Computed values

[r²SCAN] HfCoFeSi2 (100) (space group I-4m2), 7.5 Å slab: work function φ = 4.64 eV
[TM] MgSe (space group Pmmn), Mg-site Ag (site 2 of 2), 1 out of 24: calculated largest spacing between adjacent energy levels near the Fermi level = 2.072 eV, calculated energy gap between occupied and unoccupied states = 0.280 eV [measured: undoped MgSe (zincblende, F-43m): band gap 4.0 eV]